Ge1 Pt1 Sr1 (space group P2_13) / r2SCAN / ΔHf -1.01 eV/atom
Ca1 Ge4 La1 Ru4 (space group P4/mmm) / WC (remark: doubtful: it includes the strain energy of another functional's geometry) / ΔHf -0.60 eV/atom
Ir3 Pd5 (space group P4/mmm) / vdW-DF2 / ΔHf 0.13 eV/atom
Cd1 Hg2 S6 Zn3 (space group P1) / optB86b-vdW (remark: doubtful: it includes the strain energy of another functional's geometry) / ΔHf -0.62 eV/atom
Ag5 Si1 (space group P-62m) / SCAN (remark: doubtful: it includes the strain energy of another functional's geometry) / ΔHf 0.14 eV/atom
Ag1 Cl6 K2 Rh1 (space group Fm-3m) / OFR2 / ΔHf -1.27 eV/atom
EuAuTeF (space group P4/nmm) / vdW-DF2 (remark: doubtful: it relaxed to a cell whose proportions differ from the given one's by over 8%) / ΔHf -1.91 eV/atom
Ba1 Co2 O6 Sr1 (space group P-6m2) / PBEsol / ΔHf -1.87 eV/atom
O2 Pb2 Se2 Zr1 (space group I4/mmm) / SevenNet-0 (machine-learned potential) / ΔHf -1.53 eV/atom
Fe5 Sn1 (space group P-3m1) / PET-OMat-S (machine-learned potential) / ΔHf 0.05 eV/atom
Co5 Cu1 Mo1 Ta1 (space group P4/mmm) / r2SCAN+rVV10 / ΔHf 0.08 eV/atom
O4 Ta1 V1 (space group Pmn2_1) / PBEsol / ΔHf -2.66 eV/atom
Os8Al (space group I4/mmm) / r2SCAN-L (remark: doubtful: it includes the strain energy of another functional's geometry) / ΔHf 0.47 eV/atom
Co4 Fe1 Ni4 (space group I4/mmm) / PBEsol / ΔHf -0.01 eV/atom
Cd1 Mg2 O5 Zn2 (space group I-4m2) / SevenNet-0 (machine-learned potential) / ΔHf -1.84 eV/atom
Mg1 O3 Pt1 (space group P6_322) / r2SCAN / ΔHf -1.37 eV/atom
Al1 Cr5 V6 (space group Immm) / SOGGA (remark: doubtful: it includes the strain energy of another functional's geometry) / ΔHf -0.09 eV/atom
PtPd3Ge2 (space group P-6m2) / N12 / ΔHf -0.51 eV/atom
Sc2OsAu (space group P4/mmm) / PET-OMat-S (machine-learned potential) / ΔHf -0.68 eV/atom
As1 Te1 U1 (space group I4/mmm) / PET-OMat-S (machine-learned potential) / ΔHf -0.71 eV/atom
Te1 Zr1 (space group Fm-3m) / PET-OMAD-S (machine-learned potential) / ΔHf -0.55 eV/atom
Ti2C (space group P-3m1) / r2SCAN / ΔHf -0.75 eV/atom
TaPt4Ni4 (space group I4/mmm) / HSE06 (remark: doubtful) / ΔHf -0.45 eV/atom
Ag1 Al1 Cu1 Lu1 (space group F-43m) / SCAN / ΔHf -0.38 eV/atom